DFT (PBE) gives a neutral Ti vacancy in Li2TiO3 in Immm (30-atom cell) a net spin magnetisation per cell of 4 μB and a largest local spin magnetic moment μ_spin of 0.309 μB. PET-OMat-S+D3(BJ) (machine-learned potential) predicts that monoclinic ZrSnS4 in P2/m, no. 10 (remark: without LO-TO splitting) has a top zone-centre optical mode of 332 cm-1. RPBE predicts that a (010)-oriented surface of monoclinic GaAl5P2As4 in Cm, no. 8 (18.0 Å thick layer) (remark: doubtful: it includes the strain energy of another functional's geometry) has a specific surface energy of 0.74 J/m². DFT-LDA gives a 2D form of α-MgCl2 in R-3m, no. 166 (N = 2 layers) an electron affinity χ of 2.68 eV. DFT (PBEsol) gives a (110)-oriented surface of cubic CdTe in F-43m, no. 216 (4.6 Å thick layer) an electron affinity χ of 3.38 eV. When CdTe (cubic, F-43m) is measured, the electron affinity is 4.28 eV. MACE-MPA-0 (machine-learned potential) gives Ga_Ge in ilmenite-type ZnGeO3 (substituted fraction x = 1/8) a ΔE_sub of 0.56 eV. TPSS gives Y_Ca in hexagonal CaMg4Hf in P-6m2, no. 187 (25% Y doping) a DOS within ~0.4 eV of E_F of 1.000 states/eV per atom. DFT (PBE) gives a 2D form of Ga2TeS (remark: doubtful) an electron affinity χ of 4.62 eV. vdW-DF2 predicts that the (11-20) surface of Ga2AsSb in P3m1 (8.4 Å film) has a calculated energy band gap of 0.97 eV. Experiment gives bulk GaAs0.5Sb0.5 (alloy, F-43m) a band gap of 0.81 eV. MACE-MPA-0 (machine-learned potential) predicts that a (010)-oriented surface of orthorhombic NbW2Mo2 in Fmmm, no. 69 (4.5 Å thick layer) has a specific surface energy of 2.67 J/m². DFT (PBEsol) gives a (100)-oriented surface of tetragonal ThMn2Ge2 in I4/mmm, no. 139 (4.0 Å thick layer) a DOS within ~0.2 eV of E_F of 1.029 states/eV per atom, a spin polarization near the Fermi level of -38.73 % and a largest local spin magnetic moment μ_spin of 2.200 μB. DFT (PBEsol) predicts that a (10-10)-oriented surface of 4H-SiC in P63mc, no. 186 (hydrogen-terminated film, 5.3 Å thick) has an electron affinity χ of 2.05 eV. DFT-LDA predicts that a (001)-oriented surface of rock-salt MgO (8.3 Å thick layer) has an electron affinity χ of 1.79 eV. When MgO (Fm-3m) is measured, the electron affinity is 1 eV. DFT (PBE) predicts that β-SnF2 in P212121 (remark: doubtful: it includes the strain energy of another functional's geometry) has a formation energy from the elements of -2.24 eV/atom. Experiment gives SnF2 (monoclinic, C2/c) a formation enthalpy of -649 kJ/mol. r2SCAN meta-GGA predicts that a (11-20)-oriented surface of trigonal AlBNSb in P3m1, no. 156 (3.4 Å thick layer) has an ionisation energy of 5.04 eV. DFT (PBEsol) gives Nb_Mo in hexagonal MoP2 in P63/mmc, no. 194 (substituted fraction x = 1/8) (remark: doubtful: it includes the strain energy of another functional's geometry) a ΔE_sub of -0.21 eV. DFT (PBEsol) gives CuAlW2O8 in C2/c a formation energy from the elements of -2.13 eV/atom. DFT-LDA predicts that a (10-10)-oriented surface of hexagonal SnGe in P63mc, no. 186 (hydrogen-terminated film, 3.7 Å thick) has a film thickness t between the outermost non-hydrogen atom centers of 1.178 Å and a closest contact distance among atoms other than hydrogen of 2.590 Å. r2SCAN+D3(BJ) gives Ga_Cd in trigonal Cd2ZnCl6 in P-3m1, no. 164 (12.5% Ga doping) a calculated largest energy gap near the Fermi level of 2.382 eV and a calculated HOMO-LUMO energy gap ΔE_HL of 0.256 eV. MACE-MPA-0 (machine-learned potential) predicts that hexagonal Co2PBr in P-6m2, no. 187 has a lowest optical phonon frequency at Γ (imaginary shown as negative) of 57.87 cm-1. DFT-LDA gives a neutral Zn vacancy (site 1 of 2) in Mg2CdZnO4 in P1 (32-atom cell) a net spin magnetisation per cell of 2 μB and a largest local spin magnetic moment μ_spin of 0.512 μB. DFT (PBEsol) predicts that rhombohedral Na2TaNbO6 in R3, no. 146 has a Hill-averaged shear modulus G_H of 68.57 GPa, a Young's modulus E in the Hill approximation of 174.6 GPa, a largest normal-mode wavenumber at the simulation cell's Brillouin-zone center of 922.4 cm-1, an isotropic Poisson ratio (VRH) of 0.273, a polycrystalline longitudinal elastic wave velocity v_l of 6.148 km/s and an isotropic aggregate V_S of 3.436 km/s. DFT (PBEsol) predicts that a (100)-oriented surface of tetragonal CsKH2F4 in I422, no. 97 (14.8 Å thick layer) (remark: doubtful: the cells may differ in a second way, such as a distortion that only some of them made, so their differences needn't come from the stated change) has a specific surface energy of 0.11 J/m². MACE-MPA-0 (machine-learned potential) predicts that La4HfTi3O14 in R-3m has a formation energy from the elements of -3.53 eV/atom.